First-principles data

* Sn6Cu3AuCo2 in No. 149, (11-20) face, 7.0 Å film: GGA-PBEsol electronic DOS in a window of about ±0.2 eV centered on the Fermi energy 0.503 states/eV per atom
* Li2UN2 in P-3m1: mBEEF electronic DOS in a window of about ±0.2 eV centered on the Fermi energy 0.699 states/eV per atom, DOS spin polarization near EF 99.82 %, max. atomic spin moment ms 1.980 μ_B
* diamond cubic Sn: HSE06 electronic DOS in a window of about ±0.2 eV centered on the Fermi energy 0.009 states/eV per atom
* AgFrF5 in No. 12, (100) face, 13.3 Å film: r²SCAN electronic DOS in a window of about ±0.2 eV centered on the Fermi energy 0.069 states/eV per atom
* Ta4C2SbAs in P-6m2, (11-20) surface, 8.3 Å film: r2SCAN+SOC electronic DOS in a window of about ±0.2 eV centered on the Fermi energy 0.508 states/eV per atom
* Nb4HfN5 in No. 87: r2SCAN+SOC electronic DOS in a window of about ±0.2 eV centered on the Fermi energy 0.308 states/eV per atom
* NiIr4 in No. 87, (100) face, 8.9 Å film: GGA-PBEsol electronic DOS in a window of about ±0.2 eV centered on the Fermi energy 1.289 states/eV per atom
* NiFe4 in No. 166: GGA-PBEsol (remark: doubtful) electronic DOS in a window of about ±0.2 eV centered on the Fermi energy 1.380 states/eV per atom, DOS spin polarization near EF -1.24 %, modulus of rigidity (Hill average) 145.4 GPa, E_VRH 354.4 GPa, elastic constant C11 458.2 GPa, elastic constant C12 122.8 GPa
* Nb2Se3 in No. 156, isolated sheet, 2 layers: optB88-vdW electronic DOS in a window of about ±0.2 eV centered on the Fermi energy 0.497 states/eV per atom
* CoLaSb2 in No. 129: GGA-PBEsol electronic DOS in a window of about ±0.2 eV centered on the Fermi energy 0.596 states/eV per atom, DOS spin polarization near EF 13.33 %, max. atomic spin moment ms 0.818 μ_B
* Ga2Rh2Sr in No. 139, (100) face, 6.5 Å film: r²SCAN electronic DOS in a window of about ±0.2 eV centered on the Fermi energy 0.324 states/eV per atom
* GaCuZr in No. 62, (100) face, 9.7 Å film: HISS electronic DOS in a window of about ±0.2 eV centered on the Fermi energy 0.605 states/eV per atom
* AlIn2Zr3 in No. 123, (110) face, 4.4 Å film: BEEF-vdW electronic DOS in a window of about ±0.2 eV centered on the Fermi energy 1.963 states/eV per atom
* Pt4AuCu in P4/mmm, (110) surface, 7.8 Å film: GGA-PBEsol electronic DOS in a window of about ±0.2 eV centered on the Fermi energy 1.218 states/eV per atom
* Au4In in I4/m, (100) surface, 13.2 Å film: HSE06 electronic DOS in a window of about ±0.2 eV centered on the Fermi energy 0.222 states/eV per atom
* Au3Pt in No. 47, (110) face, 11.6 Å film: GGA-PBEsol electronic DOS in a window of about ±0.2 eV centered on the Fermi energy 0.416 states/eV per atom
* Ni2PtSi4 in No. 166, (11-20) face, 9.2 Å film: HSE03 (remark: doubtful) electronic DOS in a window of about ±0.2 eV centered on the Fermi energy 0.257 states/eV per atom
* SnPd2Sc2 in No. 127, (100) face, 15.0 Å film: GGA-PBEsol electronic DOS in a window of about ±0.2 eV centered on the Fermi energy 0.528 states/eV per atom
* ZnAu2Ca2, (100)-oriented slab, about 11 Å thick (on the ordered crystal's own axes), with Sr for the outermost Ca: GGA-PBEsol (remark: doubtful) electronic DOS in a window of about ±0.2 eV centered on the Fermi energy 0.467 states/eV per atom
* Y3PtPd2In3 in P-62m, (10-10) surface, 19.7 Å film: GAM (remark: doubtful) electronic DOS in a window of about ±0.2 eV centered on the Fermi energy 0.733 states/eV per atom
* PtB, (11-20) film, about 9 Å thick, with Pd for the outermost Pt: r²SCAN (remark: doubtful) electronic DOS in a window of about ±0.2 eV centered on the Fermi energy 0.285 states/eV per atom
* NbNi2Al3 in P4/mmm, (110) surface, 8.1 Å film: GGA-PBEsol electronic DOS in a window of about ±0.2 eV centered on the Fermi energy 0.638 states/eV per atom
* LuHCl in R-3m, sheet, 1 layer: rVV10 electronic DOS in a window of about ±0.2 eV centered on the Fermi energy 0.146 states/eV per atom
* Zr3Fe2Si4, (010)-oriented slab, about 8 Å thick (on the ordered crystal's own axes), with Co for the outermost Fe: r²SCAN electronic DOS in a window of about ±0.2 eV centered on the Fermi energy 0.502 states/eV per atom, DOS spin polarization near EF -11.98 %, max. atomic spin moment ms 1.789 μ_B